Computed values

## YSn4 [I4/m]
DFT (r2SCAN) results
density: 7.20 g/cm³
energy above competing phases: 119 meV/atom
cohesive energy: 3.70 eV/atom
states at Fermi level: 0.43 per eV per atom

## Mg7GeSe2S6 [Fm-3m]
r²SCAN+rVV10 results
shear modulus: 52 GPa
Young's modulus: 128 GPa

## ditungsten carbide(011) slab [Pnnm]
DFT (r2SCAN) results
surface energy: 2.46 J/m²

## NiAs2O4 [P42/mbc]
r²SCAN+U+rVV10 results
formation energy: -1.34 eV per atom

## AcP [Fm-3m], start: r²SCAN
G₀W₀@r²SCAN results
least direct gap by G0W0 from r2SCAN: 0.76 eV
excess of the least direct gap over the band gap by G0W0 from r2SCAN: 0.15 eV

## Sb18IF53(010) slab [P1]
r²SCAN+rVV10 results
surface energy: 0.34 J/m²

## Hf3Ga2InSe9 [P-31m]
r²SCAN+rVV10 results
formation energy: -1.18 eV per atom

## gallium(III) telluride [Cc]
hybrid DFT (HSE06) results
calculated least direct gap: 1.59 eV
density: 5.39 g/cm³
energy above competing phases: -2 meV/atom
experiment: Ga2Te3 (sphalerite, F-43m): density 5.75 g/cm³

## Pd4Zr4Lu3 [I4/mmm]
DFT (r2SCAN) results
bulk modulus: 105 GPa

## CaCO3 [R3m], (12-32) surface
DFT (r2SCAN) results
remark: perhaps lowered by a distortion
surface energy: 0.69 J/m²
experiment: CaCO3 (R-3c): surface energy 0.23 J/m² (single crystal, solid-vapour)

## GaRh4GeAs2(1-10) slab [P1]
RPBE results
adsorption energy of H by RPBE: -0.08 eV

## TiNiSi [P-62m]
DFT (r2SCAN) results
density: 5.76 g/cm³
energy above competing phases: 42 meV/atom
cohesive energy: 5.49 eV/atom
states at Fermi level: 0.49 per eV per atom